Crystal, Space group, Functional, Remark, Shortest interatomic contact [angstrom]
GaMoO₃, C2/c, r2SCAN meta-GGA, not the ground state, 1.816
Y₆CSe₅, C2/m, r2SCAN meta-GGA, -, 2.526